Relaxed structures from a DFT study of Zn on Al's site at the Al core of the 30° Shockley partial in AlP (F-43m)

They can include metastable forms and reference structures, such as a clean host or a free molecule. Learned potentials proposed many of the starting structures, and made any amorphous part.

The defect in the dipole's cell (Al287P288Zn, charge +3), relaxed in r2SCAN:
576
Lattice="20.7067 -18.9869 0.9243 19.6401 18.9869 -0.847 0 0 15.4947" pbc="T T T"
P 12.065 9.073 -0.355
Al 14.315 9.858 -0.252
Al 27.741 9.872 -0.304
P 16.599 5.922 -0.192
P 23.32 5.915 -0.15
Al 18.838 6.704 -0.157
Al 25.539 6.718 -0.203
P 18.813 9.074 -0.184
P 25.517 9.078 -0.221
Al 21.05 9.859 -0.176
P 14.339 12.243 -0.244
P 21.052 12.23 -0.156
Al 16.592 13.023 -0.171
Al 23.284 13.018 -0.181
P 21.158 2.752 -0.063
Al 23.375 3.55 -0.079
Al 16.667 3.555 -0.119
P 16.65 15.403 -0.104
P 23.305 15.388 -0.116
Al 18.907 16.204 -0.073
Al 14.697 0.402 0.048
P 12.534 -0.445 0.129
P 19.065 -0.4 0.066
P 25.774 -0.414 0.109
Al 21.29 0.387 0.066
Al 27.953 0.434 0.061
P 16.966 -3.553 0.198
P 23.707 -3.567 0.216
Al 19.194 -2.767 0.173
Al 12.557 -2.818 0.271
Al 25.941 -2.786 0.258
P 28.289 -6.722 0.387
Al 10.36 -6.074 0.442
P 10.397 -3.752 0.448
P 30.551 -3.499 0.397
Al 30.532 -5.911 0.477
P 8.103 -6.763 0.566
Al 5.882 -2.797 0.672
Al 32.829 -2.795 0.724
P 5.927 -0.415 0.804
Al 3.771 0.425 0.901
P 33.067 -0.398 0.978
P 39.774 -0.404 0.986
Al 37.56 0.405 1.019
P 4.085 2.779 1.144
Al 6.364 3.545 1.217
P 6.418 5.917 1.324
Al 33.364 3.653 1.35
P 33.36 5.997 1.427
Al 31.086 0.646 1.47
Al 8.68 6.671 1.504
P 9.25 -0.594 1.607
P 11.03 2.711 1.609
P 31.12 2.932 1.584
Al 28.875 6.775 1.616
P 28.872 9.124 1.623
Al 10.939 9.874 1.562
Al 13.27 3.541 1.729
P 13.214 5.913 1.655
P 26.669 5.943 1.732
Al 15.461 6.701 1.731
P 15.446 9.077 1.697
Al 17.691 9.86 1.749
Al 24.398 9.862 1.723
P 24.395 12.228 1.742
P 17.799 2.759 1.841
Al 26.697 3.584 1.794
P 19.965 5.915 1.79
Al 22.195 6.705 1.784
P 22.169 9.072 1.759
P 17.706 12.236 1.767
Al 19.948 13.025 1.789
Al 22.238 16.203 1.845
P 24.503 2.756 1.868
Al 20.029 3.547 1.861
P 19.998 15.4 1.857
P 15.729 -0.398 2.039
P 22.43 -0.41 2.018
Al 11.358 0.382 1.983
Al 17.95 0.395 2.002
Al 24.639 0.393 2.018
P 18.088 -16.213 2.084
Al 20.332 -15.413 2.06
P 20.392 -13.043 2.149
P 20.331 -3.56 2.118
Al 15.855 -2.765 2.138
Al 22.561 -2.779 2.133
P 29.126 -0.393 2.064
Al 22.637 -12.256 2.165
Al 15.956 -12.217 2.199
P 15.945 -9.858 2.237
P 22.656 -9.882 2.2
Al 18.181 -9.077 2.197
Al 24.902 -9.103 2.249
P 18.154 -6.71 2.188
P 24.896 -6.723 2.229
Al 20.388 -5.929 2.178
P 13.637 -3.568 2.23
P 27.111 -3.558 2.227
Al 13.678 -5.936 2.264
Al 27.14 -5.945 2.302
Al 9.224 -2.898 2.298
Al 29.356 -2.782 2.285
P 29.406 -9.923 2.39
Al 11.469 -9.094 2.37
P 11.456 -6.74 2.404
P 31.664 -6.713 2.44
Al 6.981 -5.98 2.513
Al 33.922 -5.956 2.608
P 6.997 -3.617 2.56
Al 7.238 0.392 2.615
P 33.969 -3.563 2.669
Al 36.246 -2.792 2.759
P 2.736 -0.408 2.845
P 36.412 -0.41 2.936
Al 0.529 0.405 2.882
Al 34.238 0.454 2.95
P 7.542 2.712 3.139
P 34.402 2.802 3.268
Al 32.251 6.763 3.389
Al 9.825 3.453 3.482
Al 29.975 3.673 3.545
P 9.818 5.849 3.468
P 30.011 6.007 3.534
P 12.064 9.071 3.519
Al 12.063 6.679 3.571
Al 14.314 9.857 3.622
Al 27.747 9.891 3.57
P 14.335 12.243 3.63
P 14.407 2.752 3.705
P 27.819 2.791 3.743
P 16.593 5.913 3.683
P 23.324 5.92 3.723
Al 18.834 6.701 3.718
Al 25.541 6.725 3.671
P 18.814 9.074 3.69
P 25.524 9.088 3.653
Al 21.051 9.863 3.698
P 21.063 12.237 3.717
Al 16.589 13.02 3.703
Al 23.299 13.031 3.692
P 21.164 2.755 3.81
Al 16.654 3.542 3.758
Al 23.379 3.555 3.795
P 16.641 15.4 3.77
P 23.353 15.407 3.756
Al 18.896 16.199 3.802
P 19.096 -0.404 3.937
Al 14.541 0.392 3.941
Al 21.309 0.39 3.94
P 21.429 -16.212 3.991
Al 17.007 -15.395 4.036
Al 23.682 -15.417 4.011
Al 19.206 -2.771 4.048
P 12.281 -0.409 4.048
P 25.782 -0.415 3.978
Al 27.957 0.447 3.961
P 17.045 -13.03 4.124
P 23.749 -13.046 4.105
Al 19.286 -12.241 4.094
P 19.292 -9.871 4.131
Al 21.533 -9.089 4.134
P 21.515 -6.717 4.122
Al 17.036 -5.928 4.127
P 16.983 -3.562 4.071
P 23.707 -3.566 4.09
Al 25.943 -2.788 4.135
Al 26.001 -12.267 4.175
P 26.03 -9.888 4.198
Al 14.832 -9.081 4.186
P 14.808 -6.721 4.184
Al 23.756 -5.941 4.153
Al 12.493 -2.773 4.15
P 12.603 -9.879 4.272
Al 28.281 -9.112 4.304
P 28.29 -6.718 4.261
Al 10.306 -5.911 4.324
P 10.257 -3.508 4.336
P 30.555 -3.498 4.276
P 8.095 -6.735 4.441
Al 30.535 -5.914 4.352
Al 5.956 -2.793 4.54
Al 32.835 -2.799 4.603
P 6.218 -0.417 4.631
Al 3.953 0.393 4.748
P 33.069 -0.398 4.858
P 39.735 -0.41 4.864
Al 37.536 0.41 4.898
P 4.116 2.761 5.009
Al 6.382 3.534 5.074
Al 33.369 3.661 5.241
P 6.426 5.911 5.186
P 33.361 6.002 5.313
Al 31.104 0.645 5.414
Al 8.683 6.672 5.371
Al 10.94 9.876 5.435
P 10.986 2.681 5.509
P 31.126 2.933 5.474
P 13.203 5.895 5.533
Al 28.878 6.767 5.487
P 28.873 9.116 5.489
Al 13.246 3.517 5.613
P 26.669 5.942 5.605
Al 15.453 6.692 5.604
P 15.442 9.07 5.569
P 22.167 9.071 5.633
Al 17.689 9.857 5.622
Al 24.395 9.859 5.597
P 17.706 12.234 5.639
P 24.39 12.223 5.62
P 17.803 2.759 5.711
P 24.502 2.755 5.742
Al 20.031 3.548 5.733
Al 26.694 3.585 5.679
P 19.965 5.915 5.662
Al 22.194 6.704 5.657
Al 19.949 13.025 5.659
P 20.001 15.4 5.723
Al 22.242 16.208 5.704
P 15.743 -0.405 5.85
Al 17.958 0.394 5.846
Al 20.327 -15.409 5.935
P 22.435 -0.409 5.897
P 29.128 -0.394 5.944
Al 24.645 0.392 5.897
P 18.081 -16.211 5.959
P 20.388 -13.04 6.023
Al 22.632 -12.248 6.04
P 20.332 -3.559 5.998
Al 15.854 -2.771 5.994
Al 22.563 -2.778 6.01
Al 15.959 -12.215 6.078
P 15.945 -9.857 6.117
P 22.655 -9.876 6.074
Al 18.182 -9.076 6.074
Al 24.901 -9.1 6.125
P 18.154 -6.709 6.067
P 24.896 -6.721 6.104
Al 13.681 -5.943 6.12
Al 20.389 -5.929 6.055
P 13.637 -3.578 6.061
P 27.111 -3.558 6.103
Al 11.239 0.372 6.067
Al 11.47 -9.103 6.208
P 11.458 -6.749 6.206
Al 27.14 -5.945 6.178
Al 29.356 -2.786 6.167
P 29.407 -9.922 6.261
P 31.664 -6.712 6.316
Al 6.976 -5.988 6.4
Al 9.196 -2.892 6.4
Al 33.923 -5.956 6.484
P 6.975 -3.63 6.474
P 33.97 -3.562 6.547
Al 36.247 -2.793 6.638
P 2.759 -0.4 6.651
Al 0.544 0.405 6.715
Al 7.116 0.414 6.704
P 36.412 -0.411 6.819
Al 34.24 0.455 6.847
P 7.503 2.749 7.035
P 9.206 -0.585 7.079
P 34.405 2.801 7.151
P 9.81 5.862 7.343
Al 32.245 6.786 7.271
Al 9.801 3.473 7.37
Al 29.977 3.677 7.44
P 30.011 6.013 7.411
Al 12.059 6.683 7.444
P 12.064 9.073 7.393
Al 27.74 9.871 7.441
Al 25.538 6.717 7.548
P 25.517 9.077 7.526
Al 14.316 9.858 7.495
P 14.339 12.243 7.503
P 14.432 2.755 7.575
P 27.822 2.791 7.62
Al 16.666 3.555 7.628
P 16.599 5.922 7.556
P 23.319 5.915 7.597
Al 18.838 6.704 7.591
P 18.813 9.074 7.564
Al 21.049 9.86 7.572
P 21.052 12.23 7.592
Al 16.593 13.022 7.576
Al 23.283 13.019 7.567
P 16.651 15.402 7.644
P 23.305 15.388 7.631
P 21.159 2.752 7.685
Al 23.375 3.55 7.672
Al 18.909 16.204 7.674
P 19.066 -0.4 7.814
Al 14.696 0.402 7.796
Al 21.291 0.387 7.814
P 21.435 -16.212 7.857
Al 17.009 -15.395 7.916
Al 23.69 -15.418 7.872
P 16.966 -3.553 7.946
Al 19.194 -2.767 7.921
P 12.533 -0.445 7.877
P 25.789 -0.414 7.853
Al 27.964 0.447 7.853
P 17.047 -13.03 8.001
P 23.752 -13.047 7.97
Al 26.007 -12.276 8.043
Al 19.287 -12.241 7.97
P 19.295 -9.872 8.005
Al 21.535 -9.089 8.009
P 21.518 -6.717 7.996
Al 17.026 -5.922 8.002
Al 23.757 -5.94 8.028
P 23.71 -3.565 7.964
Al 12.557 -2.818 8.019
Al 25.946 -2.787 8.014
P 26.032 -9.894 8.07
P 12.586 -9.846 8.148
Al 14.823 -9.071 8.062
P 14.794 -6.708 8.061
P 28.29 -6.72 8.136
Al 28.282 -9.115 8.178
Al 10.36 -6.075 8.189
Al 30.534 -5.914 8.229
P 10.396 -3.752 8.195
P 30.554 -3.498 8.154
P 8.102 -6.764 8.312
Al 5.881 -2.796 8.419
Al 32.835 -2.795 8.483
P 5.927 -0.414 8.551
Al 3.771 0.426 8.648
P 33.064 -0.397 8.74
P 39.781 -0.404 8.729
Al 37.57 0.407 8.769
P 4.085 2.779 8.891
Al 6.364 3.545 8.964
Al 33.367 3.657 9.125
P 6.418 5.917 9.071
P 33.361 6 9.182
Al 8.68 6.671 9.251
Al 10.939 9.875 9.31
P 9.25 -0.594 9.355
Al 31.116 0.646 9.364
P 11.029 2.711 9.357
P 31.125 2.936 9.363
P 13.214 5.913 9.402
Al 28.875 6.775 9.364
P 15.445 9.077 9.444
P 28.872 9.124 9.365
Al 13.269 3.541 9.476
P 19.965 5.915 9.537
P 26.67 5.94 9.479
Al 15.461 6.702 9.478
Al 22.195 6.705 9.532
P 22.169 9.072 9.507
Al 17.691 9.86 9.497
Al 24.397 9.862 9.471
P 17.706 12.236 9.515
P 24.395 12.228 9.489
Al 19.948 13.025 9.536
P 17.799 2.759 9.588
P 24.504 2.755 9.615
Al 20.029 3.547 9.609
Al 26.699 3.581 9.563
P 19.997 15.4 9.605
Al 22.238 16.203 9.593
Al 11.357 0.382 9.73
Al 17.95 0.395 9.749
P 18.089 -16.211 9.834
Al 20.334 -15.412 9.807
P 15.729 -0.398 9.786
P 22.436 -0.409 9.762
P 29.124 -0.393 9.83
Al 24.647 0.392 9.771
P 20.393 -13.042 9.897
Al 22.638 -12.255 9.913
P 22.657 -9.881 9.948
Al 18.182 -9.076 9.945
P 18.154 -6.71 9.935
Al 20.389 -5.928 9.925
P 20.331 -3.559 9.865
Al 15.855 -2.765 9.885
Al 22.562 -2.778 9.882
Al 15.958 -12.216 9.953
P 15.946 -9.857 9.985
Al 24.902 -9.102 9.997
P 24.896 -6.723 9.977
Al 13.678 -5.936 10.012
P 13.637 -3.568 9.977
P 27.112 -3.557 9.98
Al 9.223 -2.898 10.045
P 29.406 -9.923 10.138
Al 11.469 -9.094 10.117
Al 27.14 -5.944 10.053
Al 29.36 -2.782 10.051
P 11.456 -6.74 10.15
P 31.663 -6.713 10.191
Al 6.981 -5.98 10.259
P 6.996 -3.617 10.307
Al 33.923 -5.956 10.356
P 33.973 -3.569 10.419
Al 7.237 0.392 10.363
Al 36.246 -2.79 10.508
P 2.737 -0.408 10.592
Al 0.53 0.405 10.63
P 36.429 -0.41 10.676
Al 34.25 0.441 10.741
P 7.542 2.712 10.887
P 34.406 2.799 11.031
Al 32.247 6.768 11.146
Al 9.825 3.453 11.23
P 9.817 5.848 11.215
Al 29.986 3.685 11.343
P 30.006 6.021 11.28
Al 12.062 6.679 11.318
P 12.064 9.07 11.267
Al 27.748 9.892 11.315
P 16.593 5.914 11.431
Al 25.543 6.725 11.42
P 18.814 9.074 11.437
P 25.524 9.088 11.399
Al 14.314 9.857 11.37
Al 21.052 9.864 11.445
P 14.335 12.242 11.378
Al 23.298 13.031 11.44
P 14.407 2.752 11.453
P 27.827 2.782 11.496
Al 16.654 3.543 11.505
Al 23.38 3.553 11.544
P 23.325 5.919 11.47
Al 18.834 6.701 11.465
P 21.063 12.238 11.465
Al 16.588 13.021 11.451
P 16.64 15.399 11.518
P 23.353 15.407 11.503
Al 18.894 16.199 11.55
P 21.165 2.755 11.557
P 21.43 -16.212 11.738
P 19.097 -0.403 11.683
P 25.786 -0.412 11.726
Al 14.542 0.392 11.688
Al 21.311 0.39 11.685
Al 17.003 -15.396 11.789
Al 23.682 -15.417 11.759
Al 19.287 -12.24 11.842
P 16.983 -3.56 11.818
P 23.706 -3.566 11.837
Al 19.207 -2.77 11.794
P 12.281 -0.409 11.795
Al 27.977 0.432 11.764
P 17.048 -13.029 11.874
P 23.749 -13.046 11.852
Al 26.001 -12.267 11.923
P 19.293 -9.871 11.879
P 26.031 -9.888 11.946
Al 14.833 -9.079 11.935
Al 21.533 -9.088 11.881
P 14.809 -6.718 11.932
P 21.515 -6.717 11.869
Al 17.037 -5.926 11.874
Al 23.755 -5.941 11.901
Al 12.493 -2.773 11.897
Al 25.941 -2.784 11.888
P 12.604 -9.873 12.02
P 28.291 -6.719 12.01
P 30.561 -3.494 12.031
Al 28.281 -9.111 12.052
Al 10.306 -5.911 12.071
Al 30.534 -5.903 12.101
P 10.257 -3.508 12.083
P 8.095 -6.735 12.187
Al 5.956 -2.794 12.288
Al 32.845 -2.762 12.349
P 6.217 -0.418 12.379
Al 3.951 0.392 12.497
P 33.059 -0.396 12.588
P 39.739 -0.411 12.612
Al 37.539 0.405 12.648
P 4.115 2.761 12.756
Al 6.382 3.534 12.821
P 6.426 5.91 12.933
Al 33.336 3.667 12.995
P 33.368 6.012 13.062
Al 8.683 6.672 13.118
Zn 31.104 0.651 13.167
P 31.129 2.935 13.223
Al 28.878 6.776 13.234
P 28.872 9.125 13.236
Al 10.939 9.877 13.182
P 10.985 2.681 13.257
P 13.203 5.895 13.28
P 15.442 9.07 13.317
Al 24.396 9.859 13.343
Al 13.246 3.517 13.36
Al 26.7 3.581 13.425
P 19.966 5.915 13.409
P 26.671 5.942 13.352
Al 15.453 6.692 13.352
Al 22.195 6.704 13.404
P 22.168 9.071 13.38
Al 17.688 9.857 13.369
P 17.705 12.234 13.386
P 24.39 12.223 13.367
Al 19.949 13.025 13.407
P 17.803 2.759 13.458
P 24.503 2.754 13.49
Al 20.032 3.548 13.479
P 20 15.4 13.471
Al 22.241 16.208 13.452
P 15.744 -0.404 13.597
P 22.431 -0.41 13.643
Al 17.959 0.395 13.592
Al 24.643 0.39 13.641
P 18.084 -16.214 13.707
Al 20.326 -15.41 13.683
P 20.331 -3.559 13.745
Al 15.855 -2.77 13.742
P 29.142 -0.393 13.708
P 20.389 -13.041 13.771
Al 15.96 -12.21 13.826
Al 22.632 -12.25 13.787
P 22.654 -9.878 13.821
Al 18.184 -9.073 13.821
P 18.155 -6.707 13.815
Al 20.389 -5.928 13.802
P 13.638 -3.576 13.808
P 27.107 -3.567 13.849
Al 22.562 -2.778 13.757
Al 11.239 0.372 13.814
P 15.949 -9.851 13.865
Al 24.899 -9.103 13.872
P 24.893 -6.726 13.851
Al 13.682 -5.941 13.868
Al 27.136 -5.947 13.924
Al 29.342 -2.753 13.907
P 29.407 -9.923 14.009
Al 11.469 -9.099 13.956
P 11.458 -6.745 13.954
P 31.663 -6.713 14.062
Al 6.977 -5.989 14.147
Al 9.196 -2.892 14.147
Al 33.921 -5.953 14.231
P 6.975 -3.631 14.221
P 33.97 -3.565 14.292
Al 36.243 -2.788 14.385
P 2.757 -0.4 14.4
Al 0.542 0.404 14.465
Al 7.116 0.414 14.451
Al 34.221 0.437 14.54
P 36.409 -0.409 14.567
P 9.206 -0.584 14.826
P 7.503 2.748 14.782
P 34.405 2.788 14.885
Al 32.241 6.791 15.012
Al 9.801 3.473 15.117
Al 29.987 3.69 15.138
P 9.81 5.862 15.091
P 30.005 6.028 15.162
Al 12.059 6.683 15.192
P 14.432 2.755 15.323
P 27.83 2.791 15.364
P 21.435 -16.213 15.605
Al 23.689 -15.419 15.62
Al 17 -15.401 15.659
P 17.048 -13.034 15.746
P 23.752 -13.048 15.717
Al 19.286 -12.243 15.717
P 21.517 -6.719 15.744
Al 17.027 -5.921 15.749
Al 26.006 -12.277 15.79
P 19.295 -9.874 15.753
P 26.032 -9.895 15.817
Al 14.824 -9.069 15.809
Al 21.534 -9.09 15.757
P 14.794 -6.706 15.809
Al 23.756 -5.941 15.774
P 12.586 -9.841 15.896
Al 28.281 -9.116 15.925
